{"compound": "Y3Al5O12 garnet", "system": "Pb dopant on an Al site, 16a site, CN = 6 (O), d_avg = 1.92 Å", "method": "DFT-HSE06", "distance from the Pb atom to its nearest neighbour, O (charge +1) [Å]": 2.11, "displacement of the Pb atom from the lattice site (charge +1) [Å]": 0.00, "distance from the Pb atom to its nearest neighbour, O (charge -1) [Å]": 2.35, "displacement of the Pb atom from the lattice site (charge -1) [Å]": 0.00}
{"compound": "HZO (HfZrO4)", "space_group": "P21", "system": "Pb dopant on a Zr site, ordered alloy", "method": "DFT-r2SCAN", "remark": "this charge state isn't settled", "distance from the Pb atom to its nearest neighbour, O (charge +2) [Å]": 2.07, "displacement of the Pb atom from the lattice site (charge +2) [Å]": 0.14}